We ran r2SCAN with semicore states on a Ga atom (bonded to 4 O at 1.82 to 1.86 Å) (the lower in coupling of 2 such) in non-crystalline Ga-Zn oxide of metal composition Ga:Zn = 5:1 (quenched sample no. 2, free of defects) (remark: such values missed their lab check; a learned potential made the glass; the sign means little, as η is near 1) and found that its ⁷¹Ga quadrupolar coupling constant C_Q is -15.4 MHz.

We ran r2SCAN meta-GGA on a Ga atom (bonded to 4 O; 3.94 Å from the defect) at interstitial H (charge -1; as a hydroxyl; nearest metals Zn at 2.5 Å, In at 2.6 Å, In at 2.6 Å, Zn at 2.9 Å and Ga at 3.0 Å) in amorphous InGaZnO_x (In/Ga/Zn molar ratio 2/2/1) (remark: such values missed their lab check; a learned potential made the glass; metals trap two of the electrons, and in HSE06 such forms are almost never as stable as charge +1; includes a lasting rearrangement of the glass) and found that its ⁷¹Ga quadrupolar coupling constant C_Q is -17.8 MHz and its asymmetry parameter η of the electric field gradient tensor is 0.41.

When a Ga atom (bonded to 4 O; 2.59 Å from the defect) at interstitial H (charge -1; as H on metal; nearest metals Zn at 1.7 Å, Zn at 1.7 Å, Ga at 2.6 Å, Zn at 2.7 Å and Ga at 3.0 Å) in amorphous InGaZnO_x (In/Ga/Zn molar ratio 1/3/6) is calculated with r2SCAN meta-GGA (remark: such values missed their lab check; a learned potential made the glass; usually not the lowest form at this charge), the ⁷¹Ga quadrupolar coupling constant C_Q is 19.6 MHz and the asymmetry parameter η of the electric field gradient tensor is 0.89.

When a Ga atom (bonded to 5 O at 1.90 to 2.11 Å) in amorphous Ga2O3 (quenched sample no. 4, free of defects) is calculated with r2SCAN with semicore states (remark: such values missed their lab check; a learned potential made the glass; the sign means little, as η is near 1), the ⁷¹Ga quadrupolar coupling constant C_Q is 20.9 MHz.

When a Ga atom (bonded to 4 O; 2.64 Å from the defect) at interstitial H (charge -1; as H on metal; nearest metals Ga at 1.6 Å, Ga at 2.6 Å, In at 2.7 Å, Zn at 2.9 Å and Ga at 3.0 Å) in amorphous InGaZnO4 is calculated with LAK on r2SCAN geometries (remark: such values missed their lab check; a learned potential made the glass; usually not the lowest form at this charge; the sign means little, as η is near 1), the ⁷¹Ga quadrupolar coupling constant C_Q is -18.7 MHz.

We ran r2SCAN with semicore states on a Ga atom (bonded to 4 O at 1.84 to 1.91 Å) in amorphous InGaZnO_x (In/Ga/Zn molar ratio 1/2/1) (quenched sample no. 2, free of defects) (remark: such values missed their lab check; a learned potential made the glass) and found that its ⁷¹Ga quadrupolar coupling constant C_Q is -15.0 MHz.

We ran HSE06 on r2SCAN geometries on a Ga atom (bonded to 4 O at 1.82 to 1.91 Å) (the higher in coupling of 2 such) in amorphous InGaZnO_x (In/Ga/Zn molar ratio 2/1/1) (quenched sample no. 1, free of defects) (remark: such values missed their lab check; a learned potential made the glass) and found that its ⁷¹Ga quadrupolar coupling constant C_Q is 21.3 MHz.

When a Ga atom (bonded to 4 O at 1.81 to 1.93 Å) in amorphous InGaZnO_x (In/Ga/Zn molar ratio 1/3/2) (quenched sample no. 2, free of defects) is calculated with r2SCAN with semicore states (remark: such values missed their lab check; a learned potential made the glass), the ⁷¹Ga quadrupolar coupling constant C_Q is 20.8 MHz.

We ran HSE06 on r2SCAN geometries on a Ga atom (bonded to 5 O; 3.82 Å from the defect) at an O vacancy holding one H (charge -1; as H on metal; the missing O was bonded to 1 Ga and 2 Zn; nearest metals Zn at 1.6 Å, Zn at 1.7 Å, Zn at 2.1 Å, Zn at 2.2 Å and Zn at 3.3 Å) in amorphous InGaZnO_x (In/Ga/Zn molar ratio 1/1/4) (remark: such values missed their lab check; a learned potential made the glass; it may ionize in a larger cell; metals trap two of the electrons, and in HSE06 such forms are almost never as stable as charge +1; includes a lasting rearrangement of the glass) and found that its ⁷¹Ga quadrupolar coupling constant C_Q is 11.5 MHz.

We ran r2SCAN meta-GGA on a Ga atom (bonded to 4 O; 3.53 Å from the defect) at interstitial H (charge -1; as H on metal; nearest metals In at 1.8 Å, In at 2.0 Å, Ga at 3.3 Å, Ga at 3.4 Å and Ga at 3.5 Å) in non-crystalline In-Ga oxide of metal composition In:Ga = 3:1 (remark: such values missed their lab check; a learned potential made the glass; usually not the lowest form at this charge; includes a lasting rearrangement of the glass) and found that its ⁷¹Ga quadrupolar coupling constant C_Q is 18.8 MHz and its asymmetry parameter η of the electric field gradient tensor is 0.47.

When a Ga atom (bonded to 4 O; 3.59 Å from the defect) at interstitial H (charge -1; as a hydroxyl; nearest metals Ga at 2.5 Å, Ga at 2.5 Å, Zn at 2.6 Å, Zn at 2.7 Å and Ga at 3.1 Å) in non-crystalline Ga-Zn oxide of metal composition Ga:Zn = 2:1 is calculated with r2SCAN meta-GGA (remark: such values missed their lab check; a learned potential made the glass; metals trap two of the electrons, and in HSE06 such forms are almost never as stable as charge +1; includes a lasting rearrangement of the glass), the ⁷¹Ga quadrupolar coupling constant C_Q is -13.9 MHz and the asymmetry parameter η of the electric field gradient tensor is 0.75.

We ran r2SCAN meta-GGA on a Ga atom (bonded to 4 O; 3.48 Å from the defect) at interstitial H (charge -1; as a hydroxyl; nearest metals Ga at 2.5 Å, Ga at 2.7 Å, In at 2.8 Å, In at 3.0 Å and Ga at 3.2 Å) in amorphous InGaZnO_x (In/Ga/Zn molar ratio 2/3/1) (remark: such values missed their lab check; a learned potential made the glass; it may ionize in a larger cell; metals trap two of the electrons, and in HSE06 such forms are almost never as stable as charge +1) and found that its ⁷¹Ga quadrupolar coupling constant C_Q is -13.0 MHz and its asymmetry parameter η of the electric field gradient tensor is 0.76.

When a Ga atom (with a share of the trapped electrons; neighbours O at 1.90, 1.90, 2.00 and 2.16 Å; nearest metal In at 2.65 Å; 3.3 Å from the defect) at interstitial H (charge -1; as a hydroxyl; nearest metals Ga at 2.5 Å, Ga at 2.5 Å, Ga at 2.5 Å, In at 2.5 Å and Ga at 3.1 Å) in amorphous In-Ga oxide (In:Ga = 1:1) is calculated with LAK on r2SCAN geometries (remark: such values missed their lab check; a learned potential made the glass; metals trap two of the electrons, and in HSE06 such forms are almost never as stable as charge +1; includes a lasting rearrangement of the glass), the ⁷¹Ga quadrupolar coupling constant C_Q is 11.2 MHz and the asymmetry parameter η of the electric field gradient tensor is 0.39.

When a Ga atom (bonded to 4 O; to 5 O without the defect; 2.87 Å from the defect) at an O vacancy holding one H (charge +1; as H on metal; the missing O was bonded to 2 In and 1 Ga; nearest metals In at 2.0 Å, In at 2.2 Å, Ga at 2.9 Å, In at 3.3 Å and In at 3.9 Å) in amorphous InGaZnO_x (In/Ga/Zn molar ratio 4/1/1) is calculated with HSE06 on r2SCAN geometries (remark: such values missed their lab check; a learned potential made the glass; includes a lasting rearrangement of the glass), the ⁷¹Ga quadrupolar coupling constant C_Q is -26.2 MHz.

When a Ga atom (bonded to 4 O at 1.81 to 1.90 Å) in amorphous In-Ga oxide (In:Ga = 1:5) (defect-free, quenched sample 1) is calculated with r2SCAN meta-GGA (remark: such values missed their lab check; a learned potential made the glass), the ⁷¹Ga quadrupolar coupling constant C_Q is 21.6 MHz and the asymmetry parameter η of the electric field gradient tensor is 0.54.

We ran HSE06 on r2SCAN geometries on a Ga atom (neighbours O at 1.81, 1.83 and 1.88 Å; H at 1.66 Å; nearest metal Ga at 3.04 Å; 1.66 Å from the defect) at an O vacancy holding one H (charge +1; as H on metal; the missing O was bonded to 2 In and 1 Ga; nearest metals Ga at 1.9 Å, In at 2.2 Å, In at 2.4 Å, Ga at 3.0 Å and Ga at 3.4 Å) in non-crystalline In-Ga oxide of metal composition In:Ga = 1:2 (remark: such values missed their lab check; a learned potential made the glass) and found that its ⁷¹Ga quadrupolar coupling constant C_Q is 21.1 MHz and its asymmetry parameter η of the electric field gradient tensor is 0.51.